{"compound": "La2ScZrAs4", "space_group": "P2/m", "system": "neutral La vacancy defect (site 1 of 2), supercell of 32 atoms", "method": "HSEsol", "electronic density of states near the Fermi level (within about 0.4 eV) [states/eV per atom]": 0.131}
{"compound": "SnMoSe3Te", "space_group": "P3m1", "method": "BEEF-vdW", "electronic density of states near the Fermi level (within about 0.4 eV) [states/eV per atom]": 0.237}
{"compound": "YPt2Ga", "space_group": "P63/mmc", "method": "PBEsol", "electronic density of states near the Fermi level (within about 0.2 eV) [states/eV per atom]": 0.498, "isotropic shear modulus μ (Hill approximation) [GPa]": 48.02, "modulus of elasticity (Hill average) [GPa]": 129.8, "stiffness matrix element C11 [GPa]": 215.9, "stiffness matrix element C12 [GPa]": 144.5, "stiffness matrix element C13 [GPa]": 97.69}
{"compound": "ordered Hf0.5Ti0.5S0.5Se1.5", "space_group": "Pm", "system": "two-dimensional crystal, 2L", "method": "rVV10", "work function Φ [eV]": 5.53}
{"compound": "BaSrZnP2", "space_group": "Cmc21", "method": "PET-MAD-S 1.6 (machine-learned potential)", "lowest optical phonon frequency at Γ (imaginary shown as negative) [1/cm]": 65.57}
{"compound": "ordered Cd0.25Hg0.25Zn0.5Se0.625S0.375", "space_group": "Pm", "method": "r²SCAN", "remark": "doubtful: it includes the strain energy of another functional's geometry", "enthalpy of formation [eV atom⁻¹]": -0.65}
{"compound": "TiTaB3(001) surface", "space_group": "Cmcm", "system": "film thickness 7.7 Å", "method": "PBEsol", "E_surf [J m-2]": 4.07}
{"compound": "BaMg6Ag2Au2", "space_group": "Amm2", "method": "PBEsol", "volume per atom [Å³ per atom]": 21.7}
{"compound": "InAl6Sb7", "space_group": "R3m", "system": "neutral Al vacancy defect (site 6 of 6), 42 atoms per supercell, pure elements as reference", "method": "r²SCAN", "formation energy E_f [eV]": 3.04}
{"compound": "NiCu(100) surface", "space_group": "Pnma", "system": "film thickness 3.5 Å", "method": "HSE06", "remark": "doubtful: it includes the strain energy of another functional's geometry", "E_surf [J m-2]": 1.41}
{"compound": "Zr3SSe5", "space_group": "P31m", "system": "two-dimensional crystal, 2L", "method": "r²SCAN+D3(BJ)", "theoretical minimum direct band gap [eV]": 1.479}
{"compound": "Ag2CuAl4", "space_group": "Imm2", "system": "neutral Al vacancy defect (next to 2 Ag and 10 Al), 35 atoms per supercell, pure elements as reference", "method": "HSE06", "remark": "doubtful: it includes the strain energy of another functional's geometry", "formation energy E_f [eV]": 0.41}
{"compound": "Si10C9Br", "space_group": "Cm", "system": "two widely spaced dopants", "method": "HSE06", "theoretical widest band gap in the vicinity of the Fermi level [eV]": 0.687, "theoretical electronic gap between occupied and empty levels [eV]": 0.000}
{"compound": "ordered Hf0.75Ti0.25Zr2N", "space_group": "C2/m", "method": "SevenNet-l3i5 (machine-learned potential)", "volume per atom [Å³ per atom]": 17.8}
{"compound": "GdCu2Ge2(100) surface", "space_group": "I4/mmm", "system": "film thickness 6.0 Å", "method": "r²SCAN", "electronic density of states near the Fermi level (within about 0.2 eV) [states/eV per atom]": 0.479, "electron spin polarization in an energy window around EF [%]": 27.84, "highest spin magnetic moment among all atomic sites [Bohr magnetons]": 6.957}
{"compound": "D019 WCo3", "method": "HSE06", "electronic density of states near the Fermi level (within about 0.4 eV) [states/eV per atom]": 0.354, "electron spin polarization in an energy window around EF [%]": 12.48, "highest spin magnetic moment among all atomic sites [Bohr magnetons]": 1.108}
{"compound": "ordered PtSe1.6Te0.4", "space_group": "P3m1", "method": "r²SCAN", "electronic density of states near the Fermi level (within about 0.4 eV) [states/eV per atom]": 0.292}
{"compound": "MgSn3O4", "space_group": "C2/m", "system": "two-dimensional crystal, 1 layer thick", "method": "LDA", "IP [eV]": 5.07}
{"compound": "FePd5(010) surface", "space_group": "Cmmm", "system": "film thickness 17.2 Å", "method": "r²SCAN", "net spin moment [μB/atom]": 0.85}
{"compound": "BeZn3Se3S", "space_group": "R3m", "method": "HSE06", "isotropic shear modulus μ (Hill approximation) [GPa]": 35.55, "modulus of elasticity (Hill average) [GPa]": 91.11, "E_mix (ref. BeZn3Se4 and BeZn3S4, both P-43m) [meV per atom]": 7.815, "VRH Poisson's ratio": 0.281, "polycrystalline longitudinal elastic wave velocity vl [km s⁻¹]": 4.958, "polycrystalline transverse sound velocity [km s⁻¹]": 2.735}
{"compound": "CrFeAs", "space_group": "P-62m", "system": "Ni at the Cr position, on 1 of 9 sublattice sites", "method": "r²SCAN", "remark": "not the ground state", "electronic density of states near the Fermi level (within about 0.4 eV) [states/eV per atom]": 0.879, "electron spin polarization in an energy window around EF [%]": 3.99, "total spin moment per cell [Bohr magnetons]": 34.77, "highest spin magnetic moment among all atomic sites [Bohr magnetons]": 2.818}
{"compound": "Cs3TaO4", "space_group": "I-42m", "system": "(100) surface, 12.2 Å film", "method": "r²SCAN", "theoretical energy gap [eV]": 3.48}
{"compound": "CaYAuAg", "space_group": "F-43m", "system": "neutral Ca vacancy defect, 32 atoms per supercell, pure elements as reference", "method": "SCAN+rVV10", "remark": "doubtful: it includes the strain energy of another functional's geometry", "formation energy E_f [eV]": 2.53}
{"compound": "ordered In0.6Ga0.4As0.4Sb0.6(100) surface", "space_group": "I-4m2", "system": "film thickness 6.6 Å", "method": "HSE06", "IP [eV]": 4.77}